First-principles data

PBE gives rock-salt aluminium nitride an E$_f$ of -1.24 eV per atom. Measurements on AlN (hexagonal, P63mc) find a formation enthalpy of -318.6 kJ/mol, or -1.651 eV/atom.
PBEsol predicts that awaruite (FeNi$_3$) has an E$_f$ of -0.08 eV per atom.
optB86b-vdW gives BiSbSTe$_2$ [R3m, rhombohedral] (remark: doubtful: it includes the strain energy of another functional's geometry) an E$_f$ of -0.22 eV per atom.
PBEsol predicts that a sheet of Mg2Cd2I5Cl3 has an E$_f$ of -1.19 eV per atom.